Simulation summary

HSE06 hybrid DFT predicts that a complex of interstitial fluorine and gallium-site iron in wurtzite GaN (charge -1, spin 5/2, about Cs symmetry, nucleus: F with 1 Fe at 1.95 Å and 2 Ga at 1.99 Å, part of the defect, 1.95 Å from the atom with the most spin) (remark: in a test radical the isotropic part was over 25% off the all-electron value) has a ¹⁹F principal hyperfine coupling constant (smallest in magnitude) of 43.7 MHz, a ¹⁹F principal hyperfine coupling constant (intermediate in magnitude) of 44.1 MHz, a principal value of A(¹⁹F) with the largest magnitude of 128 MHz and a core-polarisation correction to a<sub>iso</sub>(¹⁹F) of -17.1 MHz.
HSE06 hybrid DFT gives a complex of hafnium-site zirconium and oxygen-site fluorine in baddeleyite-type HfO<sub>2</sub> (charge 0, spin 1/2, on the O site with 3 Hf at a mean 2.08 Å, about C1 symmetry, nucleus: F with 2 Hf at 2.10 to 2.25 Å and 1 Zr at 2.22 Å, part of the defect, 2.22 Å from the atom with the most spin) (remark: in a test radical the isotropic part was over 25% off the all-electron value) a ¹⁹F principal hyperfine coupling constant (smallest in magnitude) of -10.9 MHz, a ¹⁹F principal hyperfine coupling constant (intermediate in magnitude) of -13.0 MHz, a principal value of A(¹⁹F) with the largest magnitude of 66.8 MHz and a core-polarisation correction to a<sub>iso</sub>(¹⁹F) of -13.9 MHz.
HSE06 hybrid DFT predicts that a complex of interstitial fluorine and oxygen-site sulfur in quartz (SiO<sub>2</sub>) in P3<sub>2</sub>21 (charge 0, spin 1/2, about C1 symmetry, nucleus: F with 1 Si at 1.60 Å, part of the defect, 4.23 Å from the atom with the most spin) (remark: in a test radical the isotropic part was over 25% off the all-electron value) has a ¹⁹F principal hyperfine coupling constant (smallest in magnitude) of 0.01 MHz, a ¹⁹F principal hyperfine coupling constant (intermediate in magnitude) of -1.60 MHz, a principal value of A(¹⁹F) with the largest magnitude of 4.60 MHz and a core-polarisation correction to a<sub>iso</sub>(¹⁹F) of -0.95 MHz.
HSE06 hybrid DFT gives a complex of interstitial fluorine and antisite silicon on the carbon sublattice in 4H-SiC (4H polytype, charge 0, spin 1/2, on the hexagonal site of C, about Cs symmetry, nucleus: F with 4 Si at 1.90 to 2.07 Å, part of the defect, 1.9 Å from the atom with the most spin) (remark: this charge is never the stable one; in a test radical the isotropic part was over 25% off the all-electron value) a ¹⁹F principal hyperfine coupling constant (smallest in magnitude) of 207 MHz, a ¹⁹F principal hyperfine coupling constant (intermediate in magnitude) of 209 MHz, a principal value of A(¹⁹F) with the largest magnitude of 635 MHz and a core-polarisation correction to a<sub>iso</sub>(¹⁹F) of -98.9 MHz.